Compound	Space group	Functional	Lowest optical phonon at the zone centre (negative if imaginary) [cm⁻¹]
orthorhombic Cu2GeS2Se	Imm2, orthorhombic	SevenNet-0 (machine-learned potential)	61.84
orthorhombic Ti2AgAl3	Cmmm, orthorhombic	PET-OMat-S (machine-learned potential)	99.66
Mg3La3Pd2In	P-62m	SevenNet-l3i5 (machine-learned potential)	37.68
Hf2ZrTiN2	Amm2	DFT-PBEsol	43.32
monoclinic PbCd2Se3	C2/c, monoclinic	DFT-PBEsol	45.39
monoclinic Ba2HgAsSb	P2_1/m, monoclinic	PET-OMat-S (machine-learned potential)	30.39
tetragonal Ba3LaO4	I4/mmm, tetragonal	DFT-PBEsol	-59.54
tetragonal La5RuTe4	I4/m, tetragonal	PET-OMAD-S (machine-learned potential)	43.60
Sc3Pt3CuGe2	P-62m	PET-MAD-S 1.6 (machine-learned potential)	37.99
tetragonal La2AsSe	I4_1/amd, tetragonal	DFT-PBEsol	74.89
rhombohedral In4GaAsSb4	R3m, rhombohedral	PET-OMAD-S (machine-learned potential)	26.81
Ag2GaBS4	I-4	DFT-PBEsol	33.05
monoclinic Ca2Pd3Sb2	C2/m, monoclinic	DFT-PBEsol	63.54
Pt4Au5	I4/mmm	EAM (force field)	60.21
monoclinic Sc2Hf2N3	C2/m, monoclinic	MACE-MPA-0 (machine-learned potential)	110.9
Fe3CoPt4	P4/mmm	DFT-PBEsol	55.76
tetragonal In2AlNAs2	I-4m2, tetragonal	MACE-MPA-0 (machine-learned potential)	66.18
HfPdAu2	Pmmn	DFT-PBEsol	63.19
tetragonal Zr5RhZn4	P4/mmm, tetragonal	PET-OMat-S (machine-learned potential)	43.56
tetragonal WPt5Zn4	P4/mmm, tetragonal	PET-OMat-S (machine-learned potential)	34.48
monoclinic CsAsF4 (cesium tetrafluoroarsenate(III))	C2, monoclinic	DFT-PBEsol	53.97
monoclinic SnPt2S2Se4	C2/m, monoclinic	rVV10	68.92
tetragonal Ti2Nb2CN3	P4mm, tetragonal	DFT-PBEsol	151.0
AgAl6	I4/mmm	EAM (force field)	59.81